orthorhombic TbOsB$_{2}$ (Pnma) / r2SCAN / absorption of a small sphere in water (400 to 700 nm) 12 μm²/μm³ / absorption of a small sphere in water (700 to 1350 nm) 4.6 μm²/μm³
orthorhombic HfNb$_{3}$ (Immm) / r2SCAN / absorption of a small sphere in water (400 to 700 nm) 16 μm²/μm³ / absorption of a small sphere in water (700 to 1350 nm) 3.0 μm²/μm³
hexagonal MgCrB$_{4}$ (P6/mmm) / r2SCAN / absorption of a small sphere in water (400 to 700 nm) 14 μm²/μm³ / absorption of a small sphere in water (700 to 1350 nm) 5.2 μm²/μm³
tetragonal Y$_{5}$Pd$_{2}$Sb (I4/mcm) / r2SCAN / absorption of a small sphere in water (400 to 700 nm) 23 μm²/μm³ / absorption of a small sphere in water (700 to 1350 nm) 6.2 μm²/μm³
hexagonal Ba$_{2}$PtAuAs$_{2}$ (P$\bar{6}$m2) / r2SCAN+rVV10 / absorption of a small sphere in water (400 to 700 nm) 19 μm²/μm³ / absorption of a small sphere in water (700 to 1350 nm) 6.0 μm²/μm³
La3RhCu2In3 (P-62m) / r2SCAN / absorption of a small sphere in water (400 to 700 nm) 17 μm²/μm³ / absorption of a small sphere in water (700 to 1350 nm) 6.3 μm²/μm³
Sr2Pd2Ag (C2/c) / r2SCAN / absorption of a small sphere in water (400 to 700 nm) 26 μm²/μm³ / absorption of a small sphere in water (700 to 1350 nm) 8.1 μm²/μm³
orthorhombic Rh$_{8}$SbTe$_{2}$ (Immm) / r2SCAN / absorption of a small sphere in water (400 to 700 nm) 13 μm²/μm³ / absorption of a small sphere in water (700 to 1350 nm) 3.1 μm²/μm³
AgZn3 (Pmm2) / r2SCAN / absorption of a small sphere in water (400 to 700 nm) 8.8 μm²/μm³ / absorption of a small sphere in water (700 to 1350 nm) 4.0 μm²/μm³
tetragonal SrRhPdGe$_{2}$ (I$\bar{4}$m2) / r2SCAN / absorption of a small sphere in water (400 to 700 nm) 22 μm²/μm³ / absorption of a small sphere in water (700 to 1350 nm) 8.7 μm²/μm³
Ba2AlNpS6 (Fm-3m) / r2SCAN / absorption of a small sphere in water (400 to 700 nm) 11 μm²/μm³ / absorption of a small sphere in water (700 to 1350 nm) 5.6 μm²/μm³
tetragonal La$_{2}$Cu$_{3}$ZnGe$_{4}$ (P$\bar{4}$m2) / r2SCAN / absorption of a small sphere in water (400 to 700 nm) 13 μm²/μm³ / absorption of a small sphere in water (700 to 1350 nm) 6.8 μm²/μm³
W2MoTe4S2 (P3m1) / r2SCAN+rVV10 / absorption of a small sphere in water (400 to 700 nm) 6.6 μm²/μm³ / absorption of a small sphere in water (700 to 1350 nm) 0.75 μm²/μm³
Hf2GaN (R-3m) / r2SCAN / absorption of a small sphere in water (400 to 700 nm) 13 μm²/μm³ / absorption of a small sphere in water (700 to 1350 nm) 4.7 μm²/μm³
CuSeF (Pmn21) / r2SCAN / absorption of a small sphere in water (400 to 700 nm) 20 μm²/μm³ / absorption of a small sphere in water (700 to 1350 nm) 6.7 μm²/μm³
Y4RuIn (F-43m) / r2SCAN / absorption of a small sphere in water (400 to 700 nm) 15 μm²/μm³ / absorption of a small sphere in water (700 to 1350 nm) 5.4 μm²/μm³
orthorhombic ScRhB$_{4}$ (Cmmm) / r2SCAN / absorption of a small sphere in water (400 to 700 nm) 11 μm²/μm³ / absorption of a small sphere in water (700 to 1350 nm) 6.8 μm²/μm³
tetragonal VCrPd (P4/nmm) / r2SCAN / absorption of a small sphere in water (400 to 700 nm) 10 μm²/μm³ / absorption of a small sphere in water (700 to 1350 nm) 3.5 μm²/μm³
tetragonal BaCaMg$_{2}$Ni (P4/mmm) / r2SCAN / absorption of a small sphere in water (400 to 700 nm) 23 μm²/μm³ / absorption of a small sphere in water (700 to 1350 nm) 8.8 μm²/μm³
LaNb4O6 (P4/mmm) / r2SCAN / absorption of a small sphere in water (400 to 700 nm) 20 μm²/μm³ / absorption of a small sphere in water (700 to 1350 nm) 7.5 μm²/μm³
tetragonal Sc$_{2}$Ni$_{3}$CuSi$_{4}$ (P$\bar{4}$m2) / r2SCAN / absorption of a small sphere in water (400 to 700 nm) 16 μm²/μm³ / absorption of a small sphere in water (700 to 1350 nm) 8.3 μm²/μm³
orthorhombic La$_{2}$B$_{3}$C$_{2}$ (Cmmm) / r2SCAN / absorption of a small sphere in water (400 to 700 nm) 17 μm²/μm³ / absorption of a small sphere in water (700 to 1350 nm) 10 μm²/μm³
tetragonal Sc$_{2}$ZrCuO (P4/mmm) / r2SCAN / absorption of a small sphere in water (400 to 700 nm) 18 μm²/μm³ / absorption of a small sphere in water (700 to 1350 nm) 5.7 μm²/μm³
orthorhombic Ba$_{2}$Sn$_{3}$Ge (Pmm2) / r2SCAN / absorption of a small sphere in water (400 to 700 nm) 15 μm²/μm³ / absorption of a small sphere in water (700 to 1350 nm) 10 μm²/μm³
cubic BaSr$_{3}$Zn (Pm$\bar{3}$m) / r2SCAN / absorption of a small sphere in water (400 to 700 nm) 56 μm²/μm³ / absorption of a small sphere in water (700 to 1350 nm) 9.2 μm²/μm³
tetragonal Ba$_{2}$RhBiN (P4/mmm) / r2SCAN+rVV10 / absorption of a small sphere in water (400 to 700 nm) 21 μm²/μm³ / absorption of a small sphere in water (700 to 1350 nm) 5.1 μm²/μm³
rhombohedral Ti$_{2}$SbS (R3m) / r2SCAN / absorption of a small sphere in water (400 to 700 nm) 14 μm²/μm³ / absorption of a small sphere in water (700 to 1350 nm) 4.7 μm²/μm³
orthorhombic CaGaGe (Pnma) / r2SCAN / absorption of a small sphere in water (400 to 700 nm) 11 μm²/μm³ / absorption of a small sphere in water (700 to 1350 nm) 5.0 μm²/μm³
orthorhombic YPtAu$_{2}$ (Cmcm) / r2SCAN / absorption of a small sphere in water (400 to 700 nm) 17 μm²/μm³ / absorption of a small sphere in water (700 to 1350 nm) 5.2 μm²/μm³
La4Bi3N2 (C2/m) / r2SCAN+rVV10 / absorption of a small sphere in water (400 to 700 nm) 11 μm²/μm³ / absorption of a small sphere in water (700 to 1350 nm) 8.0 μm²/μm³
triclinic RhBi$_{2}$ (P$\bar{1}$) / r2SCAN+rVV10 / absorption of a small sphere in water (400 to 700 nm) 12 μm²/μm³ / absorption of a small sphere in water (700 to 1350 nm) 4.2 μm²/μm³
tetragonal CuAu$_{2}$GeSe$_{4}$ (I$\bar{4}$) / r2SCAN / absorption of a small sphere in water (400 to 700 nm) 13 μm²/μm³ / absorption of a small sphere in water (700 to 1350 nm) 11 μm²/μm³